DFT results

Within rev-vdW-DF2, the band of the bend of OH bonded to Hf and Si (one mode per cell) at the reacting site after the step O-Hf(NEtMe)(OH)2* + H2O → O-Hf(OH)3* + HNEtMe (earlier: Hf(NEtMe)4 binds at O-H and loses NEtMe as HNEtMe, then H2O replaces the grafted group's NEtMe with OH, releasing HNEtMe (twice)) on α-cristobalite SiO2(101) with 4.9 single silanols per nm² (1.6 nm² cell) (remark: not checked against measurements; the product may have lower forms) is found to have an IR intensity per cell with the field normal to the surface of 4.0 km/mol.